Simulation summary

| Formula | Symmetry | System | Theory | Remark | Result |
|---|---|---|---|---|---|
| In2TiF6 | #164 | +2.4% strain applied along the [1-100] axis | PET-MAD-S 1.6 (machine-learned potential) | - | energy relative to the unstrained cell 0.553 meV/atom; uniaxial stress, positive in tension 0.351 GPa |
| hexagonal lanthanum oxysulphide | - | +3% isotropic strain within the (0001) plane | DFT-PBEsol | - | energy relative to the unstrained cell 18.64 meV/atom; mean in-plane stress, positive in tension 4.909 GPa |
| MnFeNi6 | #123 | under +1.2% shear between [110] and [001] | MEAM (force field) | - | energy relative to the unstrained cell 0.510 meV/atom; shear stress 1.209 GPa |
| RbSc5Te4Se4 | #8 | +3.6% biaxial strain in (001), no Poisson relaxation | DFT-r2SCAN | - | energy relative to the unstrained cell 19.64 meV/atom; mean in-plane stress, positive in tension 2.872 GPa |
| VCo3 | P63/mmc | -3% biaxial strain in the (0001) plane | MEAM (force field) | - | energy relative to the unstrained cell 20.88 meV/atom; mean in-plane stress, positive in tension -10.53 GPa |
| hexagonal moly disilicide | - | +3% strain applied along the [0001] axis | SOGGA11 | - | energy relative to the unstrained cell 10.30 meV/atom; uniaxial stress, positive in tension 7.872 GPa |
| hexagonal gadolinium sesquioxide | - | +1% isotropic strain within the (10-10) plane | MACE-MPA-0 (machine-learned potential) | - | energy relative to the unstrained cell 0.824 meV/atom; mean in-plane stress, positive in tension 0.928 GPa |
| In7GaSb8 | P-4m2 | +1.6% uniaxial strain along [110] | DFT-r2SCAN | - | energy relative to the unstrained cell 1.015 meV/atom; uniaxial stress, positive in tension 0.652 GPa |
| In6GaBi | P4/mmm | +1.5% biaxial strain in the (100) plane | DFT-PBEsol | doubtful | energy relative to the unstrained cell 1.561 meV/atom |
| wurtzite AlP | P63mc | -1.5% biaxial strain in the (0001) plane | CHGNet 0.3.0 (machine-learned potential) | - | energy relative to the unstrained cell 1.288 meV/atom; mean in-plane stress, positive in tension -0.848 GPa |
| SrZn3Ga | #107 | +0.75% isotropic strain within the (110) plane | PET-OMAD-S (machine-learned potential) | - | energy relative to the unstrained cell 0.558 meV/atom; mean in-plane stress, positive in tension 0.607 GPa |
| NbMoPt6 | P4/mmm | -0.5% biaxial strain in the (001) plane | PET-OMat-S (machine-learned potential) | - | energy relative to the unstrained cell 0.784 meV/atom; mean in-plane stress, positive in tension -1.604 GPa |
| Bi3Se4 | #166 | -3% isotropic strain within the (0001) plane | GFN1-xTB (tight binding) | doubtful: it relaxed to a cell whose proportions differ from the given one's by over 8% | energy relative to the unstrained cell 11.46 meV/atom; mean in-plane stress, positive in tension -2.082 GPa |
| Ni4Cu3 | I4/mmm | -1.5% biaxial strain in the (001) plane | EAM (force field) | - | energy relative to the unstrained cell 2.850 meV/atom; mean in-plane stress, positive in tension -2.796 GPa |
| Sc4In2GaN7 | #107 | uniaxial strain ∥ [001]: +2.4%, transverse dimensions constant | PET-OMAD-S (machine-learned potential) | - | energy relative to the unstrained cell 5.660 meV/atom; uniaxial stress, positive in tension 6.307 GPa |
| AgZnBi | #12 | +2.4% biaxial strain in (010), no Poisson relaxation | PET-OMat-S (machine-learned potential) | - | energy relative to the unstrained cell 8.040 meV/atom; mean in-plane stress, positive in tension 2.062 GPa |
| In2Ga5PSb6 | #160 | +1.2% strain applied along the [0001] axis | DFT-r2SCAN | - | energy relative to the unstrained cell 1.243 meV/atom; uniaxial stress, positive in tension 1.173 GPa |
| Hf3PtSe8 | P1 | -2% biaxial strain in the (001) plane | rev-vdW-DF2 | - | energy relative to the unstrained cell 5.397 meV/atom; mean in-plane stress, positive in tension -1.835 GPa |
| GaBPAs | #160 | +2.4% isotropic strain within the (0001) plane | optB88-vdW | - | energy relative to the unstrained cell 12.76 meV/atom; mean in-plane stress, positive in tension 4.571 GPa |
| silver tetrathioarsenate | #31 | under +4.5% shear between [100] and [010] | DFT-PBEsol | - | energy relative to the unstrained cell 1.839 meV/atom; shear stress 0.601 GPa |
| RuAl2 | #70 | +1% isotropic strain within the (001) plane | DFT-PBEsol | - | energy relative to the unstrained cell 3.062 meV/atom; mean in-plane stress, positive in tension 3.497 GPa |
| CsPdO6Br | #149 | +2.25% isotropic strain within the (11-20) plane | vdW-DF-cx | - | energy relative to the unstrained cell 4.606 meV/atom; mean in-plane stress, positive in tension 2.056 GPa |
| BaSbAs | #11 | +1% strain applied along the [001] axis | DFT-PBEsol | - | energy relative to the unstrained cell 0.423 meV/atom; uniaxial stress, positive in tension 0.462 GPa |
| MgPb3Sn2Se6 | #156 | +1% strain applied along the [11-20] axis | DFT-r2SCAN | - | energy relative to the unstrained cell 0.505 meV/atom; uniaxial stress, positive in tension 0.601 GPa |
| disilver oxide | #166 | +2.4% isotropic strain within the (0001) plane | PET-MAD-S 1.6 (machine-learned potential) | - | energy relative to the unstrained cell 4.181 meV/atom; mean in-plane stress, positive in tension 1.856 GPa |
| cubic perovskite TlNiF3 | #221 | +2% biaxial strain in (110), no Poisson relaxation | DFT-HSE06 | - | energy relative to the unstrained cell 6.172 meV/atom; mean in-plane stress, positive in tension 3.367 GPa |
| BaRh3Zn2 | #191 | -1.2% isotropic strain within the (0001) plane | PET-OMat-S (machine-learned potential) | - | energy relative to the unstrained cell 3.034 meV/atom; mean in-plane stress, positive in tension -2.213 GPa |
| Sn4Se3SC4N4F4 | #6 | -0.75% isotropic strain within the (001) plane | rev-vdW-DF2 | - | energy relative to the unstrained cell 0.315 meV/atom; mean in-plane stress, positive in tension -0.276 GPa |
| stannite Cu2HgSnTe4 | - | uniaxial strain ∥ [001]: +2.4%, transverse dimensions constant | SOGGA | - | energy relative to the unstrained cell 3.352 meV/atom; uniaxial stress, positive in tension 1.610 GPa |
| Zr4N3 | Cmmm | +1.2% biaxial strain in the (001) plane | PET-OMAD-S (machine-learned potential) | - | energy relative to the unstrained cell 4.289 meV/atom; mean in-plane stress, positive in tension 4.139 GPa |
| cinnabar-type mercury monoxide | - | +1.5% biaxial strain in (10-10), no Poisson relaxation | r2SCAN+D3(BJ) | - | energy relative to the unstrained cell 1.683 meV/atom; mean in-plane stress, positive in tension 1.406 GPa |
| Hf4CoNi3Ge4 | #121 | +1% isotropic strain within the (001) plane | PET-OMat-S (machine-learned potential) | - | energy relative to the unstrained cell 1.739 meV/atom; mean in-plane stress, positive in tension 1.709 GPa |